Relaxed structures from a DFT study of interstitial H near the interface of SiO2 on Si0.75Ge0.25(110) strained to Si

They can include metastable forms and reference structures, such as a clean host or a free molecule. Learned potentials proposed many of the starting structures, and made any amorphous part.

A periodic cell (Ge48H13O146Si256, charge +1), relaxed in HSE06:
463
Lattice="10.8886 11.5491 0 -10.8886 11.5491 0 -0.1192 0.8476 31.2664" pbc="T T T"
Si 1.513 4.099 0.552
Si -2.923 6.084 0.643
Si -9.386 11.875 0.644
Si 1.497 11.873 0.644
Si 1.51 15.648 0.557
Si -2.92 17.634 0.642
Si 2.865 6.043 0.683
Si 1.468 7.904 0.667
Si -8.159 9.885 0.728
Si 2.728 9.884 0.728
Si -2.951 13.72 0.655
Si 7.935 13.721 0.656
Si 2.861 17.593 0.681
Si 1.464 19.456 0.666
Si -2.824 9.94 0.815
Si 8.065 9.947 0.811
Si -7.985 13.757 0.791
Si 2.9 13.756 0.791
Si -4.18 8.038 0.855
Si 6.714 8.04 0.854
Si -4.256 11.776 0.868
Si 6.629 11.778 0.87
Si -4.201 15.692 0.853
Si 6.684 15.691 0.854
Si 0.002 0.308 2.517
Si -1.39 2.208 2.472
Si 0.018 4.127 2.46
Si -1.395 6.027 2.473
Si 0.001 11.856 2.52
Si -1.39 13.757 2.472
Si 0.018 15.676 2.464
Si -1.394 17.577 2.474
Ge 0.013 7.955 2.58
Si -1.35 9.929 2.623
Ge 0.014 19.504 2.582
Si -1.348 21.479 2.619
Si 4.028 6.049 2.718
Si -6.899 9.909 2.711
Si 3.989 9.908 2.711
Si 4.024 17.599 2.717
Ge -5.498 7.997 2.806
Ge 5.394 7.998 2.805
Si -5.542 11.8 2.795
Si 5.343 11.801 2.796
Si -6.837 13.734 2.801
Si 4.047 13.733 2.801
Ge -5.483 15.678 2.826
Ge 5.401 15.678 2.825
Si 1.283 4.165 4.491
Si -2.688 6.047 4.499
Si -9.655 11.821 4.549
Si -2.73 13.746 4.471
Si 8.159 13.747 4.473
Si 1.283 15.714 4.493
Si -2.687 17.596 4.499
Si 2.667 6.05 4.606
Si 1.298 7.945 4.618
Ge -8.246 9.905 4.649
Ge -2.705 9.908 4.605
Ge 2.642 9.904 4.649
Ge 8.185 9.908 4.602
Si -4.104 11.842 4.623
Si 1.234 11.82 4.55
Si 6.785 11.842 4.622
Si 2.666 17.599 4.607
Si 1.299 19.495 4.619
Si -4.063 7.947 4.679
Si 6.826 7.947 4.679
Ge -8.28 13.752 4.651
Ge 2.606 13.751 4.652
Si -4.028 15.683 4.671
Si 6.859 15.683 4.67
Si -0.041 0.243 6.513
Ge -1.425 2.169 6.485
Ge -0.023 4.152 6.496
Si 4.081 6.044 6.503
Si -1.393 6.091 6.466
Si -0.041 11.792 6.513
Ge -1.425 13.717 6.482
Ge -0.024 15.701 6.496
Si -1.393 17.64 6.466
Si 4.081 17.593 6.503
Si -5.456 7.972 6.574
Si -0.029 7.98 6.553
Si 5.432 7.972 6.573
Si -6.804 9.9 6.569
Si -1.378 9.889 6.582
Si 4.084 9.9 6.569
Si -5.43 11.808 6.563
Si 5.458 11.808 6.561
Ge -6.813 13.758 6.593
Ge 4.076 13.757 6.592
Si -5.42 15.696 6.559
Si 5.468 15.695 6.559
Si -0.029 19.529 6.554
Si -1.378 21.438 6.581
Ge -2.769 6.064 8.42
Ge -2.769 17.613 8.42
Si 1.333 4.107 8.48
Ge 2.714 6.051 8.471
Si -4.144 8.009 8.525
Si 1.336 7.998 8.475
Si 6.744 8.008 8.525
Si -8.151 9.873 8.502
Si -2.746 9.898 8.495
Si 2.737 9.873 8.501
Si 8.142 9.897 8.495
Ge -9.544 11.816 8.471
Si -4.098 11.815 8.489
Ge 1.344 11.816 8.471
Si 6.791 11.814 8.487
Si -2.766 13.739 8.468
Si 8.123 13.738 8.473
Si -8.189 13.77 8.532
Si 2.699 13.77 8.53
Si -4.116 15.651 8.493
Si 1.333 15.656 8.479
Si 6.773 15.651 8.492
Ge 2.715 17.6 8.47
Si 1.337 19.548 8.475
Si -1.401 2.185 10.398
Si -0.014 4.082 10.408
Ge -1.343 6.062 10.391
Si 4.074 6.085 10.426
Si 0.017 8.022 10.427
Si -1.378 9.9 10.408
Ge -5.487 11.813 10.442
Si -0.039 11.819 10.433
Ge 5.401 11.812 10.437
Si -1.402 13.736 10.389
Si -0.014 15.632 10.405
Ge -1.344 17.611 10.392
Si 4.076 17.635 10.426
Si 0.017 19.57 10.427
Si -1.378 21.447 10.408
Si -0.039 23.366 10.434
Si -5.462 7.986 10.477
Si 5.426 7.985 10.478
Si -6.857 9.86 10.468
Si 4.031 9.859 10.468
Si -6.881 13.75 10.463
Si 4.007 13.749 10.461
Ge -5.476 15.672 10.457
Ge 5.412 15.671 10.454
Si 1.317 4.097 12.348
Ge 2.671 6.064 12.348
Si -2.758 13.741 12.314
Si 8.129 13.738 12.326
Si 1.315 15.649 12.345
Ge 2.673 17.613 12.345
Ge -2.755 6.052 12.375
Si -4.145 7.991 12.43
Si 1.304 8.02 12.401
Si 6.738 7.988 12.433
Si -8.183 9.898 12.415
Ge -2.729 9.899 12.381
Si 2.703 9.899 12.413
Ge 8.158 9.894 12.381
Si -9.546 11.803 12.35
Si -4.114 11.835 12.396
Si 1.341 11.802 12.351
Si 6.774 11.831 12.391
Si -8.213 13.733 12.39
Si 2.671 13.734 12.385
Si -4.107 15.642 12.407
Si 6.782 15.641 12.404
Ge -2.754 17.602 12.376
Si 1.306 19.57 12.401
Ge -1.369 13.765 14.243
Ge -1.362 2.215 14.26
Si 0.009 4.155 14.297
Si -1.358 6.065 14.297
Ge 4.093 6.057 14.329
Si -0.03 7.98 14.347
Si -5.467 11.823 14.317
Ge 0.012 11.778 14.338
Si 5.409 11.821 14.3
Si -6.827 13.718 14.289
Si 4.048 13.715 14.289
Si -5.462 15.618 14.322
Si 5.414 15.616 14.309
Si 0.006 15.702 14.288
Si -1.361 17.611 14.299
Ge 4.097 17.616 14.325
Si -0.025 19.522 14.348
Ge 0.015 23.32 14.341
Si -5.46 8.031 14.387
Si 5.419 8.029 14.391
Si -6.851 9.916 14.378
Si -1.407 9.861 14.37
Si 4.025 9.913 14.383
Si -1.404 21.403 14.369
Si 1.451 15.647 16.145
Si 1.462 4.083 16.151
Ge -2.821 6.065 16.18
Si 8.072 9.896 16.249
Si -4.131 11.827 16.246
Si 6.742 11.807 16.229
Si 2.762 13.713 16.237
Si 6.727 15.653 16.244
Ge -2.812 17.602 16.189
Si 2.728 6.03 16.273
Si -2.811 9.909 16.256
Si -9.499 11.84 16.301
Si 1.345 11.842 16.326
Si -8.091 13.715 16.251
Ge -2.684 13.742 16.265
Ge 8.164 13.743 16.269
Si -4.148 15.635 16.256
Si 2.732 17.575 16.266
Si -4.205 8.028 16.389
Ge 1.299 7.964 16.359
Si 6.681 8.01 16.387
Si -8.163 9.906 16.367
Si 2.7 9.92 16.366
Ge 1.307 19.513 16.359
Si -1.36 5.94 18.015
Si -1.374 17.48 18.045
Si -1.155 2.275 18.096
Si 0.193 4.202 18.073
Si 0.193 15.742 18.068
Si -1.473 21.508 18.147
Si 4.04 5.978 18.209
Si -1.485 9.974 18.169
Si -5.43 11.794 18.203
Si 5.427 11.785 18.165
Si -6.765 13.725 18.204
Si 4.095 13.717 18.18
Si -1.219 13.875 18.175
Si 5.425 15.637 18.195
Si -5.437 15.651 18.226
Si 4.038 17.534 18.209
Si -0.225 19.513 18.248
Si 0.014 23.312 18.219
Si -0.229 7.977 18.254
Si -0.033 11.812 18.256
Si -5.601 7.943 18.372
Si 5.281 7.947 18.37
Si -6.884 9.975 18.376
Si 3.984 9.966 18.37
O -2.254 5.427 19.331
O -2.29 17.046 19.347
H -7.696 13.714 19.371
H 3.195 13.713 19.369
O -2.249 14.299 19.388
O 1.016 4.334 19.503
O -4.452 11.733 19.524
O 6.443 11.749 19.472
O 8.688 14.194 19.538
O 6.412 15.557 19.549
O 1.05 15.893 19.483
O 3.096 5.953 19.554
O -2.362 10.114 19.56
O 8.567 10.172 19.553
O -10.036 11.587 19.617
O 0.855 11.586 19.621
O -4.495 15.645 19.582
O 3.121 17.514 19.568
O -7.763 10.289 19.747
O -4.792 7.668 19.803
O 6.107 7.724 19.798
O 3.128 10.29 19.752
Si -2.919 15.672 19.931
Si -2.957 4.164 19.982
H 8.499 13.474 20.186
Si 1.907 5.33 20.435
Si 7.423 10.892 20.418
Si 1.915 16.887 20.43
Si 0.287 7.928 20.532
Si -3.465 10.869 20.461
Si 0.285 19.479 20.527
Si -9.111 10.657 20.577
Si 1.774 10.659 20.579
O 1.017 6.55 21.002
O 1.089 9.257 20.986
O 1.026 18.109 20.994
O 1.082 20.813 20.986
H -1.03 7.962 21.193
H -1.031 19.514 21.189
Si -4.781 8.2 21.328
Si 6.137 8.23 21.327
O -4.247 9.722 21.29
O 6.689 9.76 21.289
O 8.053 12.054 21.398
O -2.637 4.109 21.522
O -2.811 11.899 21.514
O -2.615 15.684 21.489
O 2.492 4.504 21.675
O 2.499 16.071 21.68
O -8.938 11.481 21.942
O 1.962 11.472 21.949
O -6.256 8.22 22.004
O 4.665 8.271 22.006
O -3.892 7.226 22.291
O -3.869 18.809 22.289
O -7.786 13.653 22.582
O 3.085 13.662 22.582
O -5.936 15.532 22.57
O 4.947 15.532 22.585
Si -7.527 15.239 22.74
Si 3.348 15.245 22.747
Si -2.164 16.154 22.944
Si -2.169 4.617 22.983
O -1.714 6.17 23.002
Si -3.188 12.388 23.008
Si 7.713 12.422 22.967
O -4.269 13.577 23.008
O 6.613 13.586 23.024
O -1.696 17.711 23.009
Si -8.797 12.536 23.157
Si 2.077 12.537 23.157
O -0.924 3.732 23.455
Si -2.787 7.295 23.493
O -0.933 15.263 23.454
Si -2.762 18.835 23.492
O 0.722 1.712 23.636
Si -6.439 8.345 23.61
Si 4.481 8.373 23.615
O 0.701 13.242 23.634
Si -4.803 14.975 23.598
Si 6.069 14.98 23.625
O -2.47 8.884 23.657
O 7.075 11.151 23.67
O 9.065 12.838 23.702
O -2.425 20.423 23.665
O -3.532 4.393 23.837
O -3.884 11.172 23.776
O -1.854 12.816 23.78
O -3.527 15.947 23.812
O -7.667 9.302 23.976
O 3.255 9.328 23.988
Si -0.665 2.301 24.177
O 4.13 6.902 24.21
O -5.054 8.916 24.239
O 5.867 8.946 24.244
Si -0.684 13.839 24.184
O 4.107 18.428 24.221
O 2.941 4.059 24.265
O 2.934 15.608 24.276
Si -3.661 9.726 24.41
Si 7.274 9.735 24.387
O -8.204 11.784 24.461
O 2.689 11.802 24.465
O 0.822 10.074 24.83
O 0.8 21.627 24.825
H 0.41 9.213 24.885
H 0.376 20.772 24.89
Si -8.494 10.273 24.974
Si 2.414 10.29 24.981
O -5.544 14.829 25.037
O -3.039 18.414 25.05
O -3.036 6.86 25.051
O 5.332 14.828 25.059
Si -6.986 15.361 25.556
Si 3.884 15.36 25.572
Si 3.619 6.718 25.742
O -0.794 2.531 25.777
O -0.772 14.091 25.788
Si 3.609 18.263 25.758
O 2.017 6.972 25.856
O 7.631 10.02 25.93
O 2.009 18.523 25.873
O -3.294 9.942 25.964
O -0.582 7.156 26.137
O -0.588 18.705 26.142
O -1.811 4.888 26.328
O 4.017 5.252 26.291
Si -2.063 6.485 26.296
O -1.818 16.438 26.338
O 4.003 16.796 26.311
Si -2.07 18.032 26.295
O -8.01 10.024 26.503
O 2.899 10.046 26.51
H -4.204 12.275 26.493
H 6.632 12.304 26.471
O 3.25 14.248 26.532
O -7.622 14.254 26.523
O -6.507 7.856 26.581
O 4.382 7.857 26.579
Si 0.823 7.048 26.943
Si -1.421 3.45 26.96
Si -4.11 10.906 26.997
Si 6.782 10.939 26.977
Si -1.42 14.999 26.961
Si 0.812 18.596 26.954
O -5.572 10.289 27.185
O 5.349 10.265 27.176
Si -6.802 9.283 27.285
Si 4.099 9.284 27.285
O -2.742 7.04 27.645
O -2.746 14.363 27.647
O 8.142 14.367 27.647
O -2.749 18.596 27.642
O -9.487 12.868 27.815
O 1.387 12.865 27.824
O 0.903 5.781 27.91
O 1.018 8.326 27.894
O 0.896 17.329 27.92
O 1.002 19.874 27.905
Si -8.217 13.848 27.955
Si 2.656 13.843 27.966
O -0.385 3.606 28.191
O -0.395 15.156 28.204
O -3.39 10.883 28.44
O 7.509 10.94 28.414
O -1.008 12.034 28.576
O 9.894 12.057 28.572
O 2.194 3.647 28.717
O -1.191 9.438 28.733
O 2.183 15.192 28.728
O -1.2 21.011 28.73
Si 0.813 4.475 28.828
O -7.016 8.893 28.843
O 3.883 8.9 28.843
O -7.118 13.064 28.844
O 3.762 13.06 28.85
Si 0.803 16.023 28.838
O -3.499 4.966 28.939
O -3.489 16.516 28.942
Si -3.457 6.562 29.007
Si -10.323 12.138 28.984
Si 0.551 12.129 28.99
Si -3.417 14.92 29.014
Si 7.465 14.92 29.014
Si -3.455 18.112 29.007
O -4.962 7.154 29.09
Si 0.371 9.194 29.075
Si -1.946 10.82 29.107
Si 8.944 10.851 29.098
O -4.939 14.413 29.106
O 5.945 14.406 29.101
O -4.962 18.699 29.093
Si 0.359 20.753 29.078
O 1.126 22.177 29.147
O 1.125 10.623 29.151
Si -6.118 7.996 29.856
Si 4.775 7.998 29.856
Si -6.073 13.635 29.935
Si 4.81 13.633 29.935
O -2.573 6.991 30.306
O -2.567 14.482 30.333
O 8.317 14.484 30.332
O -2.57 18.545 30.305
O 0.565 4.861 30.378
O -10.201 12.887 30.414
O 0.671 12.879 30.419
O 0.557 16.411 30.387
O 0.498 8.519 30.533
O 0.48 20.085 30.54
O 3.781 7 30.657
O -2.045 10.909 30.709
O 8.832 10.936 30.699
O 3.781 18.544 30.657
O -5.365 12.475 30.803
O 5.521 12.474 30.804
O -5.373 9 30.873
O 5.522 9.002 30.872
H -7.327 10.754 30.862
H 3.562 10.753 30.862
O -6.892 14.61 30.93
O 3.995 14.61 30.931
H -5.298 16.58 31.006
H 5.589 16.579 31.005

A periodic cell (Ge48H13O146Si256, net moment 1 μB), relaxed in HSE06:
463
Lattice="10.8886 11.5491 0 -10.8886 11.5491 0 -0.1192 0.8476 31.2664" pbc="T T T"
Si 1.516 15.649 0.55
Si 1.51 4.094 0.556
Si -2.92 6.084 0.627
Si -9.39 11.873 0.645
Si 1.501 11.873 0.637
Si -2.925 17.633 0.64
Si 2.861 6.04 0.686
Si 1.47 7.905 0.666
Si -8.161 9.884 0.728
Si 2.732 9.885 0.728
Si -2.953 13.721 0.657
Si 7.936 13.72 0.651
Si 2.867 17.595 0.675
Si 1.465 19.453 0.666
Si -4.175 8.039 0.845
Si -2.819 9.943 0.809
Si 8.062 9.943 0.81
Si -7.985 13.754 0.794
Si 2.904 13.756 0.786
Si 6.686 15.692 0.846
Si 6.707 8.039 0.851
Si -4.254 11.775 0.876
Si 6.628 11.777 0.864
Si -4.205 15.691 0.855
Si -0.001 0.308 2.519
Si -1.393 2.208 2.47
Si 0.016 4.126 2.463
Si -1.396 6.027 2.465
Si 0.002 11.858 2.512
Si -1.39 13.759 2.47
Si 0.019 15.678 2.457
Si -1.397 17.577 2.471
Ge 0.014 7.955 2.579
Si -1.348 9.93 2.62
Ge 0.011 19.505 2.58
Si -1.353 21.479 2.62
Si 4.023 6.049 2.722
Si -6.899 9.908 2.712
Si 3.989 9.909 2.712
Si 4.028 17.6 2.712
Ge -5.493 7.998 2.799
Ge 5.391 7.996 2.804
Si -5.544 11.8 2.799
Si 5.346 11.802 2.793
Si -6.841 13.733 2.806
Si 4.05 13.735 2.797
Ge -5.487 15.677 2.828
Ge 5.406 15.679 2.821
Si 1.279 4.166 4.496
Si -2.688 6.048 4.495
Si 1.232 11.823 4.546
Si -2.731 13.748 4.471
Si 8.157 13.748 4.471
Si 1.282 15.717 4.488
Si -2.69 17.597 4.499
Si 2.663 6.05 4.612
Si 1.296 7.946 4.619
Ge -8.248 9.905 4.65
Ge -2.705 9.909 4.603
Ge 2.64 9.906 4.648
Ge 8.182 9.909 4.604
Si -9.658 11.821 4.551
Si -4.105 11.843 4.627
Si 6.783 11.843 4.623
Ge 2.607 13.754 4.647
Si 2.666 17.601 4.602
Si 1.296 19.495 4.618
Si -4.064 7.949 4.676
Si 6.822 7.948 4.679
Ge -8.284 13.752 4.656
Si -4.032 15.684 4.673
Si 6.858 15.685 4.669
Si -0.044 0.244 6.516
Ge -1.428 2.17 6.484
Ge -0.026 4.154 6.501
Si 4.075 6.046 6.512
Si -1.396 6.093 6.465
Si -0.043 11.795 6.51
Ge -1.428 13.72 6.483
Ge -0.025 15.704 6.493
Si -1.396 17.642 6.467
Si 4.078 17.596 6.501
Si -5.458 7.975 6.572
Si -0.031 7.982 6.554
Si 5.428 7.974 6.574
Si -6.808 9.902 6.572
Si -1.38 9.892 6.582
Si 4.08 9.902 6.569
Si -5.433 11.81 6.566
Si 5.454 11.81 6.562
Ge -6.817 13.759 6.598
Ge 4.072 13.76 6.591
Si -5.424 15.698 6.562
Si 5.465 15.698 6.558
Si -0.031 19.532 6.554
Si -1.382 21.44 6.583
Ge -2.773 6.066 8.42
Ge -2.772 17.616 8.422
Si 1.327 4.109 8.488
Ge 2.71 6.054 8.482
Si -4.147 8.012 8.525
Si 1.331 8.001 8.479
Si 6.739 8.01 8.527
Si -8.155 9.877 8.506
Si -2.749 9.901 8.496
Si 2.733 9.876 8.502
Si 8.137 9.901 8.496
Ge -9.55 11.819 8.476
Si -4.102 11.818 8.493
Ge 1.34 11.82 8.47
Si 6.785 11.818 8.49
Si -2.771 13.742 8.468
Si 8.118 13.741 8.47
Si -8.193 13.773 8.538
Si 2.696 13.775 8.53
Si -4.121 15.655 8.497
Si 1.329 15.66 8.477
Si 6.768 15.653 8.494
Ge 2.711 17.605 8.469
Si 1.331 19.552 8.478
Si -1.409 2.19 10.395
Si -0.019 4.085 10.416
Ge -1.352 6.063 10.395
Si 4.067 6.089 10.443
Si 0.008 8.023 10.43
Si -1.384 9.904 10.411
Ge -5.491 11.816 10.446
Si -0.045 11.824 10.432
Ge 5.396 11.816 10.443
Si -1.409 13.741 10.39
Si -0.02 15.637 10.402
Ge -1.351 17.617 10.397
Si 4.072 17.641 10.426
Si 0.01 19.577 10.43
Si -1.388 21.453 10.411
Si -0.044 23.371 10.441
Si -5.466 7.991 10.478
Si 5.42 7.988 10.48
Si -6.862 9.864 10.475
Si 4.026 9.862 10.469
Si -6.884 13.754 10.469
Si 4.003 13.754 10.463
Ge -5.48 15.677 10.461
Ge 5.409 15.676 10.46
Si 1.337 11.807 12.347
Si -2.768 13.747 12.315
Si 8.122 13.745 12.324
Si 1.312 15.656 12.339
Ge 2.663 17.625 12.342
Si 1.31 4.098 12.361
Ge -2.761 6.058 12.38
Ge 2.666 6.065 12.372
Si -4.153 7.997 12.433
Si 1.294 8.018 12.404
Si 6.728 7.992 12.437
Si -8.187 9.905 12.425
Ge -2.734 9.903 12.386
Si 2.69 9.896 12.407
Ge 8.148 9.901 12.384
Si -9.549 11.81 12.357
Si -4.123 11.84 12.403
Si 6.765 11.839 12.402
Si -8.215 13.738 12.396
Si 2.667 13.74 12.386
Si -4.117 15.649 12.415
Si 6.774 15.647 12.416
Ge -2.762 17.608 12.383
Si 1.297 19.581 12.405
Ge -1.373 13.772 14.239
Ge -1.373 2.22 14.266
Si 0.005 4.157 14.309
Si -1.361 6.063 14.299
Si -5.479 11.829 14.325
Ge 0.007 11.783 14.331
Si 5.385 11.818 14.303
Si -6.841 13.725 14.305
Si 4.044 13.726 14.292
Si -5.475 15.626 14.331
Si 5.403 15.633 14.322
Si 0.001 15.71 14.28
Si -1.363 17.62 14.303
Ge 4.084 17.631 14.323
Ge 0.017 23.336 14.349
Ge 4.073 6.061 14.372
Si -5.463 8.04 14.395
Si -0.034 7.979 14.354
Si 5.407 8.03 14.395
Si -6.863 9.923 14.399
Si -1.408 9.863 14.372
Si 4.008 9.91 14.376
Si -0.036 19.538 14.353
Si -1.406 21.425 14.364
Si 1.448 15.657 16.132
Si 1.419 4.088 16.19
Ge -2.795 6.047 16.195
Si 8.072 9.919 16.238
Si -4.13 11.828 16.244
Si 6.701 11.798 16.242
Si 2.762 13.725 16.242
Ge 8.078 13.736 16.207
Ge -2.809 17.61 16.196
Si 2.706 6.023 16.329
Si -2.806 9.91 16.262
Si -9.537 11.859 16.334
Si 1.347 11.852 16.312
Si -8.119 13.727 16.261
Ge -2.696 13.75 16.255
Si -4.153 15.645 16.257
Si 6.701 15.666 16.268
Si 2.708 17.599 16.257
Si -4.182 8.01 16.383
Ge 1.293 7.967 16.369
Si 6.704 8.033 16.368
Si -8.186 9.933 16.39
Si 2.693 9.923 16.363
Ge 1.287 19.536 16.369
Si 0.185 15.751 18.05
Si -1.375 5.922 18.072
Si -1.37 17.503 18.059
Si 0.267 4.233 18.192
Si 4.09 6.024 18.234
Si -1.467 9.978 18.171
Si -5.428 11.802 18.2
Si -0.031 11.836 18.237
Si 5.415 11.8 18.208
Si -6.772 13.732 18.203
Si 4.088 13.734 18.195
Si -1.228 13.887 18.155
Si -5.44 15.658 18.23
Si 5.395 15.67 18.232
Si 4.005 17.554 18.199
Si -1.509 21.547 18.156
Si -5.592 7.938 18.349
Si -0.234 7.966 18.258
Si 5.321 7.982 18.341
Si -0.243 19.554 18.264
Si -0.012 23.344 18.267
Si -6.856 9.967 18.375
Si 3.976 9.976 18.367
Si -0.795 2.347 19.061
O 8.497 14.357 19.13
O -2.362 5.537 19.339
O 1.3 4.603 19.423
H -7.689 13.713 19.38
H 3.163 13.718 19.364
O -2.244 14.303 19.383
O -2.285 17.049 19.357
O 8.495 10.141 19.541
O -9.939 11.394 19.542
O -4.451 11.735 19.524
O 6.386 11.734 19.535
O 1.061 15.858 19.457
O -2.351 10.126 19.556
O 0.886 11.676 19.593
O -4.491 15.643 19.583
O 6.319 15.681 19.608
O 3.07 17.558 19.552
O 3.347 6.133 19.703
O 3.088 10.252 19.741
O -4.797 7.68 19.786
O 6.118 7.721 19.78
O -7.643 10.23 19.81
Si -2.982 4.137 19.87
Si -2.916 15.672 19.932
Si 1.893 16.872 20.411
H -0.31 2.264 20.47
Si 2.089 5.51 20.489
Si 0.292 7.971 20.535
Si -3.46 10.869 20.456
Si 7.396 10.88 20.455
Si 0.297 19.473 20.543
Si -9.03 10.576 20.586
Si 1.755 10.708 20.557
O 0.969 9.37 20.978
O 0.95 18.048 20.983
O 1.201 20.722 21.036
O 1.164 6.701 21.056
H -1.027 7.908 21.188
H -1.01 19.575 21.218
Si -4.771 8.194 21.312
Si 6.122 8.203 21.318
O -4.23 9.716 21.287
O 6.648 9.732 21.31
O -2.547 4.043 21.407
O -2.808 11.902 21.51
O 8.058 11.925 21.494
O -2.619 15.673 21.493
O 2.564 4.612 21.729
O 2.495 16.061 21.657
O -8.914 11.462 21.923
O 1.979 11.502 21.932
O -6.241 8.22 22
O 4.648 8.213 22.001
O -3.888 7.213 22.27
O -3.879 18.778 22.28
O -7.844 13.688 22.538
O 3.101 13.667 22.599
O -5.913 15.497 22.602
O 4.944 15.537 22.553
Si 3.352 15.254 22.731
Si -7.513 15.253 22.756
Si -2.15 4.569 22.868
O -1.7 6.13 22.936
Si -2.155 16.144 22.944
Si -3.166 12.365 23.015
Si 7.683 12.385 22.999
O 6.58 13.553 23.013
O -1.7 17.704 23.012
Si -8.812 12.535 23.126
O -4.263 13.538 23.052
Si 2.095 12.539 23.16
O -0.924 3.701 23.432
O -0.915 15.259 23.446
Si -2.765 7.244 23.453
Si -2.777 18.824 23.484
O 0.688 1.657 23.62
Si -6.415 8.343 23.604
Si 4.464 8.332 23.606
O -2.436 8.833 23.644
Si -4.782 14.945 23.631
Si 6.075 14.972 23.575
O -3.52 4.379 23.727
O 0.724 13.243 23.654
O -2.455 20.414 23.662
O -3.83 11.13 23.78
O 7.017 11.152 23.765
O -1.828 12.807 23.773
O 9.012 12.825 23.771
O -3.503 15.914 23.831
O -7.626 9.321 23.977
O 3.233 9.286 23.972
Si -0.685 2.277 24.167
O 4.12 6.866 24.22
O -5.025 8.89 24.24
O 5.842 8.906 24.246
Si -0.668 13.838 24.183
O 4.104 18.431 24.212
O 2.963 4.03 24.294
O 2.943 15.631 24.26
Si -3.619 9.678 24.403
Si 7.241 9.709 24.405
O -8.181 11.809 24.433
O 2.701 11.775 24.455
H 0.406 9.198 24.809
O 0.814 10.062 24.826
H 0.433 20.766 24.797
O 0.833 21.634 24.81
O -3.017 6.812 25.015
Si -8.461 10.299 24.957
Si 2.41 10.265 24.964
O 5.353 14.865 25.029
O -3.048 18.4 25.046
O -5.518 14.815 25.075
Si 3.902 15.375 25.548
Si -6.965 15.343 25.582
Si 3.602 18.267 25.746
O -0.767 2.528 25.774
Si 3.623 6.695 25.755
O -0.772 14.092 25.787
O 2.02 6.946 25.87
O 2.001 18.524 25.858
O -3.258 9.895 25.961
O 7.605 9.94 25.96
O -0.58 7.138 26.135
O -0.597 18.708 26.141
O -1.808 4.87 26.337
O 4.028 5.235 26.317
Si -2.061 6.462 26.276
O -1.817 16.437 26.343
O 4.001 16.804 26.306
Si -2.076 18.03 26.291
H -4.162 12.243 26.443
O 2.894 10.022 26.495
O -7.987 10.06 26.493
H 6.664 12.265 26.474
O -7.602 14.235 26.549
O 3.275 14.253 26.509
O 4.384 7.842 26.585
O -6.519 7.861 26.574
Si 0.82 7.033 26.946
Si 0.808 18.6 26.942
Si -1.41 3.432 26.954
Si -4.077 10.882 26.97
Si 6.781 10.901 26.987
Si -1.419 14.998 26.961
O -5.542 10.276 27.169
O 5.331 10.265 27.198
Si -6.792 9.294 27.271
Si 4.09 9.271 27.283
O -2.754 7.029 27.618
O -2.744 14.36 27.649
O 8.151 14.351 27.646
O -2.757 18.588 27.641
O -9.49 12.861 27.823
O 1.402 12.867 27.807
O 0.895 5.774 27.925
O 1.015 8.315 27.893
Si 2.672 13.85 27.94
O 0.891 17.334 27.911
O 1.011 19.876 27.896
Si -8.218 13.837 27.971
O -0.383 3.589 28.197
O -0.391 15.153 28.202
O -3.374 10.891 28.422
O 7.504 10.905 28.429
O -0.992 12.038 28.568
O 9.889 12.041 28.574
O 2.192 3.638 28.729
O -1.184 9.443 28.735
O 2.193 15.198 28.701
O -1.194 20.994 28.734
Si 0.808 4.463 28.835
O -7.005 8.908 28.832
O 3.866 8.884 28.842
O 3.77 13.066 28.834
Si 0.81 16.024 28.824
O -3.494 4.961 28.933
O -7.128 13.048 28.869
O -3.503 16.51 28.943
Si -3.457 6.558 28.988
Si -10.329 12.13 28.988
Si 0.57 12.13 28.974
Si -3.422 14.915 29.013
Si 7.475 14.915 29.007
Si -3.462 18.106 29.004
O -4.963 7.151 29.079
Si 0.379 9.194 29.069
O 1.139 10.622 29.135
Si -1.935 10.829 29.1
Si 8.944 10.831 29.102
O -4.941 14.398 29.106
O 5.954 14.405 29.101
O -4.968 18.695 29.095
Si 0.367 20.745 29.075
O 1.127 22.172 29.154
Si -6.113 8.002 29.842
Si 4.766 7.992 29.856
Si -6.074 13.627 29.944
Si 4.813 13.634 29.927
O -2.574 6.992 30.288
O -2.571 14.481 30.334
O 8.323 14.483 30.33
O -2.576 18.538 30.303
O 0.558 4.849 30.385
O -10.211 12.881 30.418
O 0.69 12.879 30.405
O 0.571 16.408 30.376
O 0.504 8.527 30.531
O 0.492 20.072 30.535
O 3.781 18.556 30.647
O 3.78 6.992 30.663
O -2.045 10.926 30.702
O 8.84 10.921 30.704
O -5.363 12.468 30.812
O 5.517 12.474 30.801
O -5.364 9.003 30.861
O 5.513 9 30.87
H -7.328 10.751 30.862
H 3.563 10.752 30.861
O -6.885 14.607 30.94
O 3.995 14.61 30.921
H -5.301 16.578 31.007
H 5.588 16.579 31.001
